First-principles data

BiSBr [P3m1]; r²SCAN+D4; ρ: 5.88 g/cm^3; signed distance to the hull of all other phases (positive above): 46 meV per atom; vs experiment: BiSBr (Pnma): density = 6.83 g/cm³ (298 K, X-ray)
GaIr2Si [Fm-3m]; r2SCAN; ρ: 14.77 g/cm^3; signed distance to the hull of all other phases (positive above): 297 meV per atom; cohesion energy: 5.76 eV per atom; DOS at the Fermi level: 0.38 per eV per atom
GaITe [P2_1/c]; r²SCAN+D4; ρ: 5.03 g/cm^3; signed distance to the hull of all other phases (positive above): -34 meV per atom; vs experiment: GaITe (phase not stated): density = 4.75 g/cm³
Au2H4LiV3 [P4/mmm]; PBEsol; ρ: 9.77 g/cm^3; DOS at the Fermi level: 0.67 per eV per atom
Ca2Fe2N3 [C2/m]; r2SCAN; ρ: 4.20 g/cm^3; signed distance to the hull of all other phases (positive above): 4 meV per atom; cohesion energy: 4.71 eV per atom
BrClGe [Pnma]; r²SCAN+rVV10; ρ: 3.91 g/cm^3; signed distance to the hull of all other phases (positive above): 31 meV per atom; cohesion energy: 3.02 eV per atom
AcThSnI [R3m]; r2SCAN; ρ: 8.01 g/cm^3; signed distance to the hull of all other phases (positive above): 255 meV per atom; cohesion energy: 4.33 eV per atom; DOS at the Fermi level: 0.58 per eV per atom
ClScSi [P4/nmm]; r2SCAN; ρ: 3.13 g/cm^3; signed distance to the hull of all other phases (positive above): 95 meV per atom; cohesion energy: 4.71 eV per atom; DOS at the Fermi level: 0.27 per eV per atom
CaN2Na [Imm2]; r2SCAN; ρ: 2.60 g/cm^3; signed distance to the hull of all other phases (positive above): 145 meV per atom
half-Heusler RuSbV; r2SCAN; ρ: 8.39 g/cm^3; signed distance to the hull of all other phases (positive above): 14 meV per atom; cohesion energy: 4.82 eV per atom
D03 Mg3Tb; r2SCAN; ρ: 3.96 g/cm^3; signed distance to the hull of all other phases (positive above): -21 meV per atom; DOS at the Fermi level: 0.46 per eV per atom
ILa2P [R-3m]; r2SCAN; ρ: 5.72 g/cm^3; cohesion energy: 4.81 eV per atom; DOS at the Fermi level: 0.39 per eV per atom
AgAu3Bi2 [R-3m]; r2SCAN; ρ: 14.33 g/cm^3; signed distance to the hull of all other phases (positive above): 59 meV per atom; cohesion energy: 2.93 eV per atom; DOS at the Fermi level: 0.23 per eV per atom
F6HfHg [R-3]; r2SCAN; ρ: 6.30 g/cm^3; signed distance to the hull of all other phases (positive above): 44 meV per atom; cohesion energy: 4.62 eV per atom
Li2GeF6 [P-31m]; r2SCAN; ρ: 3.85 g/cm^3; cohesion energy: 4.32 eV per atom
F8Sn3 [P2_1/c]; r²SCAN+rVV10; ρ: 5.11 g/cm^3; signed distance to the hull of all other phases (positive above): -22 meV per atom; cohesion energy: 4.21 eV per atom
Sm2OSeF2 [P63/m]; r2SCAN; ρ: 7.04 g/cm^3; signed distance to the hull of all other phases (positive above): -13 meV per atom
PtZnSi [Pnma]; r2SCAN; ρ: 10.76 g/cm^3; cohesion energy: 4.43 eV per atom; DOS at the Fermi level: 0.209 per eV per atom
AlCdCl4 [R-3]; r²SCAN+D4; ρ: 2.84 g/cm^3
Ag2Br6Pt [P-31m]; r²SCAN+rVV10; ρ: 6.46 g/cm^3; signed distance to the hull of all other phases (positive above): 56 meV per atom; cohesion energy: 2.73 eV per atom
F3K [R-3m]; r2SCAN; ρ: 2.75 g/cm^3; signed distance to the hull of all other phases (positive above): 15 meV per atom; cohesion energy: 2.43 eV per atom
HgNbO3 [P-3]; r²SCAN+rVV10; ρ: 6.28 g/cm^3; signed distance to the hull of all other phases (positive above): 87 meV per atom; cohesion energy: 5.32 eV per atom
AsGeRh2 [Pmn2_1]; r2SCAN; ρ: 9.57 g/cm^3; signed distance to the hull of all other phases (positive above): -20 meV per atom; cohesion energy: 5.00 eV per atom; DOS at the Fermi level: 0.16 per eV per atom
MgPtZr [F-43m]; PBEsol; ρ: 8.19 g/cm^3; DOS at the Fermi level: 1.75 per eV per atom
BaPdTe [P213]; r2SCAN; ρ: 6.72 g/cm^3; signed distance to the hull of all other phases (positive above): 222 meV per atom; cohesion energy: 4.00 eV per atom
CeNi2 [I4/mmm]; PBE; ρ: 8.39 g/cm^3; signed distance to the hull of all other phases (positive above): 24 meV per atom; cohesion energy: 4.98 eV per atom; DOS at the Fermi level: 0.83 per eV per atom
C2Na2O6Sr [R-3]; r2SCAN; ρ: 2.98 g/cm^3; signed distance to the hull of all other phases (positive above): 37 meV per atom; cohesion energy: 5.40 eV per atom
CrF4Li5Ni2O4 [C2/m]; r²SCAN+U; ρ: 4.15 g/cm^3; signed distance to the hull of all other phases (positive above): 48 meV per atom
Ba3GeS4 [Cm]; r2SCAN; ρ: 4.08 g/cm^3; cohesion energy: 4.53 eV per atom
Ru2Ta4VW [I4/mmm]; r²SCAN+rVV10; ρ: 15.27 g/cm^3; cohesion energy: 7.84 eV per atom; DOS at the Fermi level: 0.53 per eV per atom
C3HfLi2N6 [R-3c]; r2SCAN; ρ: 3.77 g/cm^3; signed distance to the hull of all other phases (positive above): -20 meV per atom; cohesion energy: 5.81 eV per atom
HgBrF [Pmmn]; r²SCAN+D4; ρ: 6.94 g/cm^3; signed distance to the hull of all other phases (positive above): 18 meV per atom